Computed values

At the PBE+D3(BJ) level, AlB2As3 (space group P-6m2) shows a lattice constant a of 3.387 angstrom, a unit-cell edge length c of 21.18 angstrom, a density of 4.314 g/cm³ and a mean distance to the closest neighbouring atom of 2.095 angstrom.